{"compound": "Si migration along O-Si⁴⁺-O at the Si(001)/SiO2 interface (model A, around site 12, Si-O-Si angles 136° and 139°)", "method": "HSE06 (VASP, on relaxed structures)", "E_form vs. the atom in crystalline Si [eV]": 2.80}